Q: What does PBE0-D3(BJ)//ωB97X-D3(BJ) give for the gas-phase ion-pair formation e⁻ + Si(OMe)2(OEt) → Si(OMe)(OEt)⁺ + OCH3⁻ + e⁻ (remark: not checked against measurements)?
A: The thermochemical threshold at 0 K is 9.68 eV.